DFT results

Formula & Space group & Case & Functional & Remark & Result \\
\hline
Cd5SSe4 & R3m & - & AM05 & doubtful: it includes the strain energy of another functional's geometry & energy of formation -0.57 eV per atom \\
RuAgO3 & Fd-3m & +0.5% [111] uniaxial strain & DFT-LDA & - & volume 12.1 Å³ per atom \\
CaVO3 & Cmcm & - & vdW-DF & - & calculated band gap 1.03 eV \\
CdSc2Te4 & I-4 & - & SevenNet-l3i5 (machine-learned potential) & - & elastic constant C44 10.41 GPa; Poisson's ratio (Hill average) 0.332; longitudinal speed of sound in a polycrystal 2.657 km/s; transverse speed of sound in a polycrystal 1.332 km/s; elastic Debye temperature 132.6 K \\
Ga2AlAs3 & I-4m2 & - & DFT (PBEsol) & - & hole mass (harmonic mean over directions) 0.169 m_e; shear modulus (Hill average) 41.60 GPa; Young's modulus (Hill average) 104.3 GPa; Poisson's ratio (Hill average) 0.254; Vickers hardness (empirical estimate) 6.282 GPa \\
K & Im-3m & - & WC & - & density of states within about 0.2 eV of the Fermi level 0.722 states/eV per atom; mean Fermi velocity 8.480 10⁵ m/s \\
W2S3Se & - & isolated sheet, both in-plane lattice constants changed by +1.5% & DFT (PBE) & doubtful & electron affinity 3.84 eV \\
GaAlP2 & P3m1 & - & DFT (PBE) & - & elastic Debye temperature 467.4 K \\
ThTc2Si2 & I4/mmm & (001) biaxial strain, ε = +0.8% & DFT (PBEsol) & - & calculated band gap 0.00 eV \\
Th3Ge2 & P4/mbm & biaxially strained by -2.25% in the (001) plane, cell otherwise fixed & PET-OMat-S (machine-learned potential) & without LO-TO splitting & top optical phonon 197 cm⁻¹ \\
NbWTi2O8 & P2/m & - & DFT (PBEsol) & - & shortest distance from O to its first shell of neighbours 1.944 Å; longest distance from O to its first shell of neighbours 2.034 Å \\
ZnAl2CGe & P3m1 & under an applied pressure of 4 GPa & DFT (PBE) & doubtful & volume 15.6 Å³ per atom \\
TaMnFe & Amm2 & -3% uniaxial strain along [100] & DFT (PBEsol) & - & density of states within about 0.4 eV of the Fermi level 1.299 states/eV per atom; spin polarisation near the Fermi level -2.16 %; largest spin moment on one atom 0.556 μB; energy relative to the unstrained cell 12.72 meV/atom; uniaxial stress, positive in tension -10.78 GPa \\
Ta3SiGe4 & P-43m & - & r2SCAN meta-GGA & - & density of states within about 0.2 eV of the Fermi level 0.686 states/eV per atom \\
Sr3FeTeO7 & I4mm & - & CHGNet 0.3.0 (machine-learned potential) & - & volume 14.6 Å³ per atom \\
Fe2CoNi & P2/m & - & DFT (PBE) & - & net moment 1.77 μB per atom \\
Mo2CrN3 & Cmc21 & (001) biaxial strain, ε = -1.2% & r2SCAN meta-GGA & - & density of states within about 0.4 eV of the Fermi level 0.604 states/eV per atom; energy relative to the unstrained cell 5.046 meV/atom; mean in-plane stress, positive in tension -7.511 GPa \\
HgZn2S3 & P63mc & - & Stillinger-Weber (force field) & - & lowest optical phonon at the zone centre (negative if imaginary) 29.16 cm⁻¹ \\
AgY2Ge2 & P4/mbm & (100) biaxial strain, ε = +1% & DFT (PBE) & - & volume 22.1 Å³ per atom \\
Sr2TiNbSe6 & P4/mmm & - & DFT (PBE) & - & volume 26.1 Å³ per atom \\
VWO4 & I-4m2 & - & DFT (PBEsol) & without LO-TO splitting & top optical phonon 686 cm⁻¹ \\
MgZn4S3Se2 & R3m & +1.2% [1-100] uniaxial strain & PET-MAD-S 1.6 (machine-learned potential) & - & energy relative to the unstrained cell 0.742 meV/atom; uniaxial stress, positive in tension 0.947 GPa \\
Ca2WN2 & C2/m & biaxially strained by +3% in the (100) plane, cell otherwise fixed & DFT (PBE) & - & density of states within about 0.2 eV of the Fermi level 0.426 states/eV per atom; energy relative to the unstrained cell 15.76 meV/atom; mean in-plane stress, positive in tension 4.812 GPa \\
PdS2 & P63/mmc & - & PET-MAD-S 1.6 (machine-learned potential) & doubtful: it includes the strain energy of another functional's geometry & energy relative to the Pbca structure 476.4 meV/atom \\